crystal	space group	method	result
Al4CO4	I-4	PBEsol	single-crystal elastic constant C13 104.2 GPa; single-crystal elastic constant C33 166.8 GPa; single-crystal elastic constant C44 98.23 GPa; ν (Hill average) 0.289; isotropic aggregate VP 8.422 km s⁻¹; vt (polycrystal) 4.590 km s⁻¹
ZrWN2	P-6	optB86b-vdW	electronic DOS in a window of about ±0.4 eV centered on the Fermi energy 0.177 states/eV per atom